DFT results

Sr2PdGa3 in P-6m2 was studied in PBEsol, where its bulk modulus B_0 equals 50 GPa.
Within PBEsol, Rb2YScSe2S2 in P2/m is found to have a static dielectric constant ε_0 of 14.
CdS in P42/mnm was studied in LDA, where its theoretical bandgap equals 0.9 eV. Experiment gives CdS (wurtzite, P63mc) a band gap of 2.42 eV (at Γ).
BaLa2HfO6 in R3 (on the lattice of SrLa2HfO6) was studied in PBEsol (remark: without LO-TO splitting), where its highest Γ-point phonon frequency equals 637 cm^-1.
Within mBEEF, monoclinic Ga2O3 (ε_biax = +3% in the (010) plane) is found to have a theoretical direct band gap of 2.637 eV. As measured, unstrained Ga2O3 (β, C2/m) has a smallest direct gap of 4.9 eV (ARPES).
Within r²SCAN+SOC, Cs3LaLu2S6 in Cm (remark: doubtful: it includes the strain energy of another functional's geometry) is found to have a formation energy per atom of -2.1 eV/atom.
Within mBJ, YAgS2 in C2 is found to have a hole effective mass m_h* harmonically averaged over directions of 0.740 m_0.
Within LDA, Zr4CSb2P in P-3m1 is found to have a cell volume per atom of 19 A^3/atom.
La2W4SiGe3C2 in I4mm was studied in r²SCAN+SOC, where its cell volume per atom equals 17 A^3/atom.
Within r²SCAN+rVV10, NbVO5 in Pmn2_1 (remark: doubtful: it includes the strain energy of another functional's geometry) is found to have a formation energy per atom of -2.7 eV/atom.
Within WC, LuSi2TaO8 in I-4 (lattice fixed to that of LaSi2TaO8) is found to have a theoretical direct band gap of 3.391 eV.
Within r2SCAN, Na2CaZnF6 in Fm-3m is found to have a softest optical mode frequency at q = 0 (negative if unstable) of -139.2 cm^-1, an average high-frequency dielectric constant of 1.984, a n_avg (long-wavelength limit, mean over directions) of 1.408 and a birefringence (n_e − n_o) of 0.000.
Within r²SCAN+D3(BJ), Sn6Si5Ge in Cm is found to have a cell volume per atom of 27 A^3/atom.
Within r2SCAN, Lu2N in R-3m is found to have a density of 10.89 g/cm3, an average nearest-neighbour interatomic distance of 2.347 Å, a lattice parameter a of 3.379 Å, a lattice parameter c of 16.84 Å and an average distance from the Lu site to its 3 nearest neighbors of 2.347 Å.
Within LDA, chalcopyrite ZnSiN2 (ε_biax = +3% in the (110) plane) is found to have a softest optical mode frequency at q = 0 (negative if unstable) of 170.5 cm^-1.
Within LAK, Ti2TaGe in Fm-3m is found to have a cell volume per atom of 17 A^3/atom.
Ta2Ru3IrAl2 in P4mm was studied in HSE06, where its theoretical bandgap equals 0.0 eV.
CGe2Pb3Si2 in Cm was studied in PET-MAD-S 1.6 (machine-learned potential), where its Voigt–Reuss–Hill shear modulus equals 29.56 GPa, its isotropic Young's modulus in the Voigt–Reuss–Hill (VRH) scheme equals 76.44 GPa, its maximum zone-centre vibrational frequency of the computational cell equals 682.7 cm^-1, its alloy formation enthalpy from the I-42m parent compounds CGe2Si5 and CGe2Pb5 equals 134.7 meV atom⁻¹, its VRH Poisson's ratio equals 0.293 and its longitudinal sound velocity v_l (polycrystalline) equals 3.801 km/s.
BaYF5 in P4/mmm (ε_biax = -2.25% in the (001) plane) was studied in r2SCAN, where its ΔE vs. the undeformed cell equals 9.622 meV atom⁻¹ and its average in-plane stress (tensile positive) equals -5.055 GPa.
Ta4Nb4NiPd3 in I4mm was studied in PBEsol, where its DOS within ~0.4 eV of E_F equals 0.779 states/eV per atom and its alloy formation enthalpy from the P4/nmm parent compounds TaNbPd and TaNbNi equals 9.729 meV atom⁻¹.
InAlN2 in P3m1 (+1% biaxial strain in the (11-20) plane) was studied in GW (G0W0 from r²SCAN), where its theoretical direct band gap equals 2.002 eV. In experiments on Al0.5In0.5N (alloy, wurtzite, P63mc), the optical gap is 2.56 eV (film, sputtered on sapphire, degenerate n-type 10^20-10^21 cm-3, Burstein-Moss shifted).
Within HSE06+D3(BJ), AlGaSnI6 in R3 (+0.5% uniaxial strain along [1-100]) is found to have a theoretical bandgap of 2.8 eV.
Within HSE06, SnGe2SiO8 in P2/m is found to have a formation energy per atom of -1.9 eV/atom.
NiPtF6 in R-3 was studied in PBEsol, where its formation energy per atom equals -1.5 eV/atom.
Ta2Ti2C3 in R3m was studied in PBEsol, where its theoretical bandgap equals 0.0 eV.
Within rMS-RPBEl, CoRh2Pt in I-4m2 is found to have a DOS within ~0.2 eV of E_F of 1.196 states/eV per atom, a mean Fermi velocity ⟨v_F⟩ of 2.814 10⁵ m/s, a spin polarization around the Fermi energy of -26.03 % and a largest local magnetic moment (spin contribution) of 2.088 Bohr magnetons.
Within HSE06, LaMo2Si2C in P4/mmm (uniaxial [110] strain of +2.4%) is found to have a DOS within ~0.2 eV of E_F of 0.322 states/eV per atom, a ΔE vs. the undeformed cell of 7.127 meV atom⁻¹ and an applied uniaxial stress (σ > 0 for tension) of 5.501 GPa.
CsInBr2 in R-3m (+2.25% biaxial strain in the (0001) plane) was studied in rev-vdW-DF2, where its ΔE vs. the undeformed cell equals 1.596 meV atom⁻¹ and its average in-plane stress (tensile positive) equals 0.258 GPa.
Within LDA, HfNb2TiC4 in P2/m is found to have a cell volume per atom of 11 A^3/atom.
Within LDA (VWN), wurtzite SiC (uniaxial [11-20] strain of -0.5%) is found to have a theoretical direct band gap of 3.900 eV. Experimentally, unstrained SiC (3C, F-43m) has a smallest direct gap of 6.0 eV (298 K).
Within PET-OMat-S (machine-learned potential), TaVPt6 in Cmmm is found to have a cell volume per atom of 15 A^3/atom.
LaPd2GeSi in I4mm (lattice fixed to that of LaCu2GeSi) was studied in PBEsol+DMFT, where its theoretical bandgap equals 0.0 eV.